When an O vacancy (charge 0; 5.3 Å into the amorphous Al2O3 from the interface at the C face (000-1) of 4H-SiC; nearest its centre are Al at 1.3 Å, Al at 1.9 Å and O at 2.3 Å) in a stack of Al2O3/4H-SiC(0001) interface is calculated with PBEsol on HSE06 geometries (remark: atoms' shifts narrowly missed their lab check; one small model of the interface), the initial-state ΔBE(O 1s) due to the defect (single atom, 2nd highest ΔBE of 3 site types 2.7 Å from defect center) is -0.16 eV, the defect-induced initial-state O 1s binding-energy shift for one atom 2.7 Å from the defect center (highest value among 3 site types at that distance) is -0.09 eV, the defect-induced initial-state O 1s CLS of a single atom at 2.9 Å from the centre of the defect is -0.39 eV, the defect-induced initial-state Al 2p CLS of a single atom at 2.9 Å from the centre of the defect is 0.23 eV, the defect-induced initial-state O 1s binding-energy shift for one atom 3.1 Å from the defect center (3rd highest value among 3 site types at that distance) is -0.64 eV and the initial-state ΔBE(O 1s) due to the defect (single atom, 2nd highest ΔBE of 3 site types 3.1 Å from defect center) is -0.14 eV.
When Co_5 adsorbed on pristine rutile TiO2(110) (lowest form found, unreacted with the surface) is calculated with rev-vdW-DF2 (remark: the same calculation in r2SCAN+rVV10 missed its lab check; includes a change of depth between the clusters; another search's cluster is lower in this method; depends on the slab's thickness), the energy to split into supported clusters of 3 and 2 atoms is 1.90 eV.